Calculated properties

| compound | case | theory | remark | Hf 4f7/2 BE (vs. E_vac of the adsorbate-free surface, one-point calibration to experiment) [eV] |
|---|---|---|---|---|
| fluorinated m-HfO2(-111) slab with 18.3 F atoms per nm² of surface | surface Hf atom (bonded to 3 O and 4 F, and to F of the adsorbate; 2.1 Å below the adsorbate-free surface's top heavy atom) beside intact adsorbed ClF3, coverage 0.76 per nm² | HSE06 ΔSCF on r²SCAN+rVV10 geometries | its lab check passed, but had no case like this; the surface is metastable, as it has a lower form; partly dissociated, with a bond stretched by over 18%; its calibration, in a metal, may not carry over; a bond of the surface opens; less sure for a transition metal in a compound | 24.93 |